Crystal & Space group & System & Method & Remark & Result \\
\hline
zinc-blende InP & F-43m, #216 & Si at the In position next to Be at the In position, charge 0, atom: Be with 4 P at 2.22 to 2.37 Å, part of the defect & PBEsol ΔSCF on r2SCAN geometries & such values missed their lab check, which had only other elements; one k-point can split like atoms by about 0.3 eV & Be 1s XPS chemical shift vs. Be on the In site (q = -1) 0.40 eV \\
aqueous cleavage of the Ge-Si bond of GeH2-Si on an edge of a ten-atom cage cut from silicon and capped with H, as on a (100) face, with Si elsewhere (a cluster model of SiGe) by water & - & direct mechanism in pure water, no adduct, 3 extra explicit H2O & ωB97M-V/C-PCM//B3LYP-D4 & this method missed its lab check; the change with temperature is unreliable; rough, as its top isn't a saddle; ωB97M-V's barriers for Ge and SiGe are far above those from measured etch rates & log₁₀(k$_{TST}$/s⁻¹) per bond (pure H₂O, 80 °C) -16.5; log₁₀(k$_{TST}$/s⁻¹) per bond (pure H₂O, 160 °C) -12.5 \\
near-surface S migration away from the bulk at stepped Rh(211) & - & sulfur at 1.4 atoms per nm², moving from its lowest energy minimum at depths of 2.15 to 4.3 Å to its lowest at depths up to 2.15 Å & BEEF-vdW on rescaled rev-vdW-DF2 geometries & not checked against measurements; metastable, as a structure with a displaced host atom lies lower; the saddle leads to a state with a displaced host atom; not the effective barrier, as the route passes a lower minimum that would trap the atom & transition-state energy relative to the initial state, excluding zero-point energy 0.36 eV \\
an O vacancy with added 2 H near the interface of Al2O3 on GaN(0001) & - & 2.7 Å into the amorphous Al2O3 from interface 1, the Ga face, (0001), of GaN against Al2O3 & HISS & one site in one model; a metastable level in HSE06; the same calculation in HSE06 missed its lab check & E$_t$ − E$_v$ (+1/0), GaN 1.03 eV \\
gaseous Hf(OSi(OSiH3)2(cyclo[C(CH3)CHCHCHCH]))(MeCp)(CH3)2 & - & - & ωB97X-D3(BJ) & - & μ 2.09 D \\
surface-bound atomic hydrogen on molybdenum (100) & - & least strongly bound atom of the H adlayer (15.1 nm⁻², 12 per cell), lowest-energy site, other adatoms remaining on the surface & rev-vdW-DF2 & - & lowest of three vibrational eigenfrequencies with only the H atom free to move 562 cm-1; middle of the three vibrational frequencies of H (host atoms fixed) 1008 cm-1; largest of the three hydrogen vibration frequencies in the rigid-lattice approximation 1370 cm-1 \\
pristine AlN (10-10) facet & - & N atom (in C9H24HfN3; bonded to 2 C and Hf, and to Al of the surface; one of 2 alike) of reacted Hf(NEtMe)4 (split into C9H24HfN3 (on Al and N) and C3H8N (on Al)), surface coverage 0.59 nm⁻² & PBEsol ΔSCF on r2SCAN+rVV10 geometries & its lab check passed, but had no case like this; other products may be lower & binding energy E$_b$ of the nitrogen 1s level with respect to the vacuum level of the surface without adsorbates (calibrated to one measured line) 403.70 eV; N 1s CLS relative to the substrate component 2.35 eV \\
monolayer MoS$_2$ with top-side S vacancies at one per 16 top S sites & - & etch step O2(g) → O (on 1 Mo and 1 S) + O (on 3 Mo) (O2 breaking its O-O bond), computational cell spanning 1.40 nm² in the surface plane & transition-state theory on rev-vdW-DF2//r2SCAN+rVV10 & not checked against measurements; a lower path may exist; a spin crossing wasn't calculated & log10 k (k in s⁻¹, reaction from the adsorbed state, 25 °C) -1.0; log10 k (k in s⁻¹, reaction from the adsorbed state, 250 °C) 5.2; log10 k (k in s⁻¹, reaction from the adsorbed state, 600 °C) 8.5 \\
otherwise H-covered 4H-SiC(0001) with bilayer steps & - & reaction H(g) + SiH2Cl* → SiH2* + HCl(g) (abstraction by a radical) at a surface C atom at a step's edge, a neighbouring C bears H, 2.62 nm² cell & RPBE//r2SCAN+rVV10 & r2SCAN+rVV10 missed its lab check on barriers & E$_a$ (relative to the adsorbed state) 0.33 eV; TS energy vs. separated reactants 0.36 eV; reverse barrier height with respect to the products in their adsorbed state 0.63 eV; energetic span of the reaction path, desorption included (largest rise from any state to a later one) 0.36 eV \\
hexagonal BN & - & antisite B on the N sublattice next to Al at the B position, at the measured lattice, charge 0, atom: N with 2 B at 1.42 to 1.43 Å and 1 Al at 1.80 Å, 1.8 Å from the defect & HSE06 ΔSCF on r2SCAN geometries & such values missed their lab check & ΔBE(N 1s) vs. defect-free bulk -1.16 eV \\
O vacancy near the amorphous La$_2$O$_3$/amorphous HfO$_2$ interface & - & interface 2, depth 4.1 Å into a-HfO$_2$, first shell of 3 Hf, Fermi energy at the a-La$_2$O$_3$ VBM, molecular O$_2$ as reference & HISS & one site in one model; a nearby site is lower; a lower state of another sort isn't counted; a lower structure may be missing; not checked against measurements & ΔE$_f$, charge state +2 -0.16 eV \\
first-order saddle point on the gas-phase protolysis pathway from SiCl$_2$F$_2$ + HF to SiClF$_3$ + HCl & - & on the S = 0 spin surface & ωB97X-D3(BJ) & - & length of the developing hydrogen–chlorine bond 1.47 Å; H–Cl Mayer bond order (forming bond) 0.58 \\